Task: estimate the scalar-relativistic r2SCAN result for an isolated neutral Ba–La atom pair (μ < 0 if La is δ−, lowest-energy electronic solution found).
Answer: dipole moment at R = 0.35 Å -0.02 D, dipole moment at R = 0.4 Å -0.44 D, dipole moment at R = 0.45 Å -0.49 D, dipole moment at R = 0.5 Å -0.90 D, dipole moment at R = 0.6 Å -0.26 D and dipole moment at R = 0.7 Å -0.14 D

Task: estimate the r2SCAN-D4//ωB97X-D3(BJ) result for the appearance of Hf⁺ from gas-phase HfI under electron impact (co-products: I + 2 e⁻) (remark: not checked against measurements; includes a large, rough spin-orbit shift; an atom's spin-orbit lowering may be too small).
Answer: Eth (thermochemical, 0 K) 10.04 eV

Q: What does B2GP-PLYP-D3(BJ)//ωB97X-D3(BJ) give for the O⁻ + CF⁺ ion-pair channel of gas-phase FCO under electron impact (remark: not checked against measurements)?
A: The Eth (thermochemical, 0 K) is 14.72 eV.

Q: What does scalar-relativistic Hartree-Fock give for an isolated neutral Li–Mo atom pair (lowest-energy state found, zero impact parameter, as a function of c.m. collision energy) (remark: not checked against measurements)?
A: The apsis of the collision at 1000 eV is 0.3172 Å and the apsis of the collision at 3000 eV is 0.1824 Å.

Task: estimate the ωB97M-V/SMD//B3LYP-D4 with 12 explicit outer waters result for aqueous [Bi(C3H4N2)(H2O)7]³⁺ (dodecahedral, singlet, ligand bound by 1 ring N, protonated at ring N; ligand, in any protonation state: pyrazole).
Answer: sum of IAO charges on the outer-shell water molecules 0.73 e

Task: estimate the one-shot HSE06 on r2SCAN+rVV10 orbitals and geometries result for an unsupported 6-cation-layer (001) slab cleaved from ferroelectric o-Hf0.5Zr0.5O2 (Pca21) (polar axis along c, alternating Hf/Zr layers, uptake of 3 H2O per 26 Å² on each face, face polarity labels taken from the as-cut slab) (remark: not checked against measurements; the film left that phase as it relaxed, and what it became depends on the search; some molecules are loosely bound and turn easily; sensitive to the arrangement of H; the k-mesh can miss a band edge).
Answer: IE (positive polar face) 6.99 eV, VBM depth below the vacuum level of the negative polar face 6.70 eV, Eea (positively polarised face) 0.91 eV, EA of the negatively polarized surface 0.61 eV and computed VBM–CBM gap (counting any surface states) 6.09 eV

Q: What does r2SCAN+rVV10 give for the reaction SiH2Cl2(g) → SiH2Cl* + Cl* (dissociative adsorption) at the two atoms of one dimer (bare Si and bare Si) on Si(001)-(2×1):H with one Ga atom immediately below the reaction site, which is itself not part of the H coverage (2.36 nm² supercell)?
A: The interatomic distance of the newly created Si-Si bond in the reaction product is 2.33 Å and the Cl–Si distance for the bond formed in the reaction, in the product is 2.08 Å.

Task: estimate the PBEsol on r2SCAN+rVV10 geometries result for an unsupported 6-cation-layer (100) slab cleaved from ferroelectric o-HfO2 (Pca21) (polar axis ∥ c, uncapped, 1×2 cell, Hf-site Al doping in the first subsurface cation plane, 2 Al and 1 O vacancy per 51 Å²) (remark: the same calculation in r2SCAN+rVV10 missed its lab check; the doped film is only metastable; the doped film is only metastable with the dopants in the middle).
Answer: segregation energy relative to the film center (negative = favorable) -0.394 eV per Al

Q: What does ωB97X-D3(BJ) give for gaseous PtHMe3⁺ (doublet, cation of: hydridotrimethylplatinum)?
A: The maximum C-Pt-H angle is 100 deg.

Q: What does transition-state theory on rev-vdW-DF2//r2SCAN+rVV10 give for the reaction O-H* + Si(NCO)4 → O-Si(NCO)3* + HNCO on amorphous SiO2 with 4.1 OH per nm² (1.45 nm² cell, gas at 10 Pa) (remark: this method missed its lab check on sticking probabilities; one patch of a glass that a learned potential made; the adsorbed and transition states count from slightly different forms of the surface; the slab has a lower form)?
A: The Arrhenius activation energy at 250 °C, relative to the adsorbed state is 1.12 eV and the log10 of the forward rate constant from the adsorbed state (s⁻¹) at 250 °C is 1.4.

Q: What does harmonic transition-state theory on rev-vdW-DF2 give for the CH2NH* fragmentation step giving CH2* + NH* on an Co(0001) slab (remark: this method missed its lab check on barriers)?
A: The 200 °C forward rate constant, log10(k/s⁻¹) is 5.0, the 300 °C forward rate constant, log10(k/s⁻¹) is 6.5, the 400 °C forward rate constant, log10(k/s⁻¹) is 7.5, the log₁₀(k_−1/s⁻¹), reverse step, per site with θ = 1 for each reacting adsorbate, T = 300 °C is 2.0 and the log₁₀ of the surface reaction probability per collision from the gas phase at 300 °C is 0.0.

Q: What does r2SCAN + a Boltzmann size-effect model give for Pb in Fm-3m ((110) top surface, current in that plane and perpendicular to [1-10], single crystal with fully diffuse surfaces) (remark: not checked against measurements; the phonons aren't converged; the lattice has imaginary phonons at 295 K in one or more functionals)?
A: The 295 K resistivity of a square nanowire, 5 nm × 5 nm cross-section is 36.3 μΩ·cm, the 295 K resistivity of a square nanowire, 10 nm × 10 nm cross-section is 26.8 μΩ·cm and the 295 K resistivity of a square nanowire, 20 nm × 20 nm cross-section is 22.0 μΩ·cm.

Task: estimate the r2SCAN+rVV10 result for the reaction AlMe2(OiPr) → AlMe(OiPr)* + Me* (AlMe2(OiPr) = isopropoxodimethylaluminium) at a full inhibitor layer of acetic acid (bound by AcOH → C2H3O2* + ½ H2; 6.7 per nm²) on bare Cu(111) slab (surface cell area 1.48 nm²) (remark: not checked against measurements; a higher saddle may lie on the way; an unconfirmed saddle; the inhibitors move aside, over an unknown barrier).
Answer: ΔE‡ relative to the separated reactants 0.17 eV, activation barrier from the adsorbed state 0.95 eV and transition-state destabilization by the inhibitor (positive if raised), inhibited minus uninhibited surface at their respective best sites 1.41 eV

Q: What does GGA-PBEsol give for polar orthorhombic (Pca21) ZrO2 with Al on 6.25% of the cation sites, Si on 3.12% of the cation sites and compensating vacancies on 1.56% of the O sites (stress-free, one quasi-random Zr29Al2SiO63 cell) (remark: the polar phase is strongly distorted)?
A: The average clamped static dielectric constant is 31.9, the static relative permittivity εr along the long axis a at constant strain is 21.6, the constant-strain static dielectric constant, b-axis component is 30.8 and the κ along the polar axis c (static, fixed strain) is 43.3.

Task: estimate the r²SCAN result for an O atom (bonded to 1 In, 1 Ga and 1 Zn at 1.79 to 2.15 Å) in amorphous oxide with a metal composition of In:Ga:Zn = 1:2:1 (quenched structure 4, no defects) (remark: such values missed their lab check; a learned potential made the glass).
Answer: electric quadrupole coupling constant C_Q of the O-17 nucleus 5.58 MHz and EFG tensor asymmetry 0.61

Q: What does r²SCAN give for the H_i–Cl_O center in alpha-Al2O3 in No. 167 (C1 geometry, q = +2)?
A: The H–O bond length at the defect is 0.987 Å, the H···O distance from the defect H atom to the nearest acceptor it points toward is 1.734 Å and the total spin magnetic moment is 0 Bohr magnetons.

Q: What does one-shot HSE06 on r2SCAN+rVV10 orbitals and geometries give for a free-standing (100) film of 8 cation layers cut from tetragonal (P42/nmc) HfO2 (indexed on a 3.6 × 3.6 × 5.2 Å cell, with 3 NH3 taken up on each face per 37 Å² cell) (remark: this method missed its lab check; some molecules are loosely bound and turn easily; sensitive to the arrangement of H; the k-mesh can miss a band edge)?
A: The ionisation energy I from bulk Ev at the face with higher E_vac is 6.17 eV and the bulk-referenced ionization potential on the side with the lower vacuum level is 6.11 eV.

Q: What does rev-vdW-DF2 give for adsorbed Ti(CH3)2 on the Si termination of C49-TiSi2(021) (indexed with a < c < b) (remark: a bond is so stretched that an adsorbate may be little more than its pieces)?
A: The q_ads (Bader) is -0.20 e, the adsorption-induced work function change at a coverage of one adsorbate per 1.36 nm² is -0.78 eV and the maximum harmonic vibrational wavenumber of the adsorbate is 3027 cm⁻¹.

Task: estimate the r2SCAN+rVV10//rev-vdW-DF2 result for the reaction 4/3 AlH3(N(CH3)3)(g) + RuCl4(g) → Ru(s) + 4/3 AlCl3(g) + 4/3 N(CH3)3(g) + 2 H2(g) (remark: this method missed its lab check, putting depositions too far uphill).
Answer: reaction energy without zero-point or thermal corrections -5.98 eV, Gibbs free energy of reaction at 200 °C and 1 bar partial pressure of each gas -7.36 eV, Gibbs free energy of reaction at 300 °C and 1 bar partial pressure of each gas -7.63 eV and Gibbs free energy of reaction at 400 °C and 1 bar partial pressure of each gas -7.90 eV

Q: What does B2GP-PLYP-D3(BJ)//ωB97X-D3(BJ) give for the gas-phase ion-pair formation e⁻ + HNEtMe → CH2NHMe⁺ + CH3⁻ + e⁻ (parent molecule: ethylmethylamine) (remark: not checked against measurements)?
A: The Eth (thermochemical, 0 K) is 9.18 eV.

Q: What does HISS give for a peroxide O-O bond arising from self-trapping of holes (net charge +2) in amorphous In-Ga-Zn-O with [In]:[Ga]:[Zn] = 3:2:1 (on atoms within a few Å of an O site at the VBM, initial O–In bond lengths 2.01, 2.04 and 2.11 Å) (remark: a learned potential made the glass; not checked against measurements, and a related check on crystals missed; one site in one model)?
A: The E_CBM - E(2+/0) is 1.85 eV and the E(2+/0) - E_VBM is 1.50 eV.

Q: What does r²SCAN give for O at an interstitial site in amorphous In-Zn oxide (In:Zn = 1:1 at. ratio) (charge 0, as a peroxide ion, with O bonded to Zn at 2.01 Å, Zn at 2.09 Å, In at 2.22 Å, and O bonded to In at 2.15 Å, In at 2.46 Å) (remark: a learned potential made the glass)?
A: The d(O–O) is 1.483 Å, the ω_max of the defect (harmonic, host fixed) is 855 cm⁻¹ and the average net Bader charge on that O is -0.71 e.

Q: What does optB88-vdW//rev-vdW-DF2 give for the β-Mo2N(001) surface reaction N2H4(ad) + F(ad) → NH2NH(ad) + HF(ad) (Mo/N termination) (remark: not checked against measurements)?
A: The ΔE_rxn (species adsorbed separately) is 0.82 eV.

Task: estimate the r2SCAN with semicore states result for an O atom (bonded to 1 In and 3 Zn at 1.91 to 2.22 Å) in amorphous In-Zn-O with In:Zn = 1:3 (quenched structure 3, no defects) (remark: such values missed their lab check; a learned potential made the glass).
Answer: electric quadrupole coupling constant C_Q of the O-17 nucleus 1.30 MHz